First-principles data

[HSE06 + spin-orbit coupling] GaAs0.25Sb0.75/In0.1875Al0.0625Ga0.75As0.5Sb0.5 on GaSb(001): electron barrier from the first layer into the second layer = -0.128 eV, hole barrier from the first layer into the second layer = 0.154 eV, theoretical band gap of the first layer = 0.325 eV, theoretical band gap of the second layer = 0.351 eV
[HSE06 + spin-orbit coupling] Al₀.₃₁₂₅Ga₀.₆₈₇₅P/GaAs₀.₁₈₇₅P₀.₈₁₂₅ heterojunction, pseudomorphic on AlAs₀.₁₂₅P₀.₈₇₅(001): electron barrier from the first layer into the second layer = 0.229 eV, hole barrier from the first layer into the second layer = -0.280 eV, theoretical band gap of the first layer = 2.14 eV, theoretical band gap of the second layer = 2.09 eV
[HSE06 + spin-orbit coupling] Ge/Si₀.₃₄₃₇₅Ge₀.₆₅₆₂₅ heterojunction, pseudomorphic on Si₀.₂₅Ge₀.₇₅(001): electron barrier from the first layer into the second layer = -0.132 eV, hole barrier from the first layer into the second layer = 0.314 eV, theoretical band gap of the first layer = 0.704 eV, theoretical band gap of the second layer = 0.886 eV
[HSE06 + spin-orbit coupling] In₀.₅Ga₀.₅P/In₀.₉₃₇₅Ga₀.₀₆₂₅P heterojunction, pseudomorphic on GaAs(001): electron barrier from the first layer into the second layer = -0.327 eV, hole barrier from the first layer into the second layer = -0.159 eV, theoretical band gap of the first layer = 1.94 eV, theoretical band gap of the second layer = 1.45 eV
[HSE06 + spin-orbit coupling] Si/Si₀.₅Ge₀.₅ heterojunction, pseudomorphic on Si₀.₈₄₃₇₅Ge₀.₁₅₆₂₅(001): electron barrier from the first layer into the second layer = 0.278 eV, hole barrier from the first layer into the second layer = -0.446 eV, theoretical band gap of the first layer = 1.03 eV, theoretical band gap of the second layer = 0.858 eV [measured: the interface of Si with Si0.5Ge0.5: conduction band offset 30 meV (Si0.5Ge0.5's edge is the higher, film, strained, on unstrained Si (y = 0), error 60 meV, in situ x-ray photoemission), valence band offset 360 meV (Si0.5Ge0.5's edge is the higher, film, strained, on unstrained Si (y = 0), error 60 meV, in situ x-ray photoemission)]
[HSE06 + spin-orbit coupling] GaP/AlP heterojunction, pseudomorphic on Al₀.₅Ga₀.₅P(001): electron barrier from the first layer into the second layer = -0.570 eV, hole barrier from the first layer into the second layer = 0.615 eV, theoretical band gap of the first layer = 2.18 eV, theoretical band gap of the second layer = 2.23 eV [measured: the interface of AlP with GaP (zincblende): valence band offset 0.55 eV (GaP's edge is the higher)]
[HSE06 + spin-orbit coupling] GaAs₀.₂₅Sb₀.₇₅/Al₀.₆₈₇₅Ga₀.₃₁₂₅As₀.₄₃₇₅Sb₀.₅₆₂₅ heterojunction, pseudomorphic on InAs₀.₆₈₇₅P₀.₃₁₂₅(001): electron barrier from the first layer into the second layer = 0.457 eV, hole barrier from the first layer into the second layer = 0.393 eV, theoretical band gap of the first layer = 0.517 eV, theoretical band gap of the second layer = 1.37 eV
[HSE06 + spin-orbit coupling] Zn₀.₁₈₇₅Cd₀.₈₁₂₅Se/Hg₀.₁₈₇₅Zn₀.₁₂₅Cd₀.₂₅Mg₀.₄₃₇₅S₀.₇₅Se₀.₂₅ heterojunction, pseudomorphic on InP(001): electron barrier from the first layer into the second layer = 0.288 eV, hole barrier from the first layer into the second layer = 0.501 eV, theoretical band gap of the first layer = 1.46 eV, theoretical band gap of the second layer = 2.25 eV